| Crystal | Case | Functional | Remark | TS energy shift, covered minus clean surface, gas-referenced [eV] |
|---|---|---|---|---|
| reaction Ru(Me-amd)2(CO)2* → Ru(Me-amd)2(CO)* + CO* on Ru(0001) precovered with 10.1 H per nm² | 1.59 nm² cell, Me-amd: N,N'-dimethylacetamidinate | r2SCAN+rVV10//rev-vdW-DF2 | the same calculation in rev-vdW-DF2 missed its lab check on clean surfaces' barriers; the search may have missed a lower arrangement of the layer; it binds differently on the clean surface | 0.54 |
| SiH₂Cl₂* → SiHCl₂* + H* on Cl-precovered Co/Si-terminated CoSi(100) (8.5 Cl/nm²) | simulation cell of 1.17 nm² in the surface plane | RPBE//rev-vdW-DF2 | the surface itself rearranges; getting through the layer probably has a higher barrier; it binds differently on the clean surface; the top lies below the separated reactants or products | 2.52 |
| CH₃OH* → CH₃O* + H* on ethylbenzene-precovered Mo(110) (1.7 molecules/nm²) | 1.75 nm² cell, PhEt: ethylbenzene | r2SCAN+rVV10//rev-vdW-DF2 | the same calculation in rev-vdW-DF2 missed its lab check on clean surfaces' barriers; the search may have missed a lower arrangement of the layer; the clean surface's cell may differ in width | 0.15 |
| surface dissociation step N₂(ad) → 2 N(ad) on rhodium(111) with a pre-existing oxygen coverage of 9.9 atoms per nm² | simulation cell of 1.01 nm² in the surface plane | RPBE//rev-vdW-DF2 | the barrier may be too high, as the path starts above the reactants' lowest state; the layer rearranges into a higher form than its reference, and a lower one may exist; the search may have missed a lower arrangement of the layer; it binds differently on the clean surface | 2.21 |
| elementary step C₂H₂_ad → 2 CH_ad on Ir(111) with a Zn precoverage of 15.5 × 10¹⁴ atoms/cm² | simulation cell of 1.03 nm² in the surface plane | rev-vdW-DF2 | this method missed its lab check on clean surfaces' barriers; the saddle has no imaginary mode on a rigid slab; the clean surface's value is doubtful | 3.87 |
| reaction Al(CH3)3* → Al(CH3)2* + CH3* on Al/Ni-terminated NiAl(110) precovered with 7.5 CH3 per nm² | simulation cell of 0.94 nm² in the surface plane | RPBE//rev-vdW-DF2 | the barrier may be too high, as the path starts above the reactants' lowest state; the saddle has no imaginary mode on a rigid slab; it binds differently on the clean surface | 2.12 |
| reaction AlH3(N(CH3)3)* → AlH2(N(CH3)3)* + H* on Al-terminated θ-CuAl2(001) precovered with 2.2 acac per nm² | 1.83 nm² cell, acac: acetylacetonate | optB88-vdW//rev-vdW-DF2 | the same calculation in rev-vdW-DF2 missed its lab check on clean surfaces' barriers; the layer has a lower arrangement that the search missed; the barrier may be too high, as the path starts above the reactants' lowest state; the layer rearranges into a higher form than its reference, and a lower one may exist; the clean surface's cell may differ in width | 0.90 |
| reaction Si2Cl6* → 2 SiCl3* on Si-terminated NbSi2(10-12) precovered with 3.9 CH3O per nm² | simulation cell of 1.53 nm² in the surface plane | RPBE//rev-vdW-DF2 | the surface itself rearranges; the layer rearranges into a higher form than its reference, and a lower one may exist; the clean surface's value is doubtful; only an estimate, as no saddle converged; it binds differently on the clean surface | 1.55 |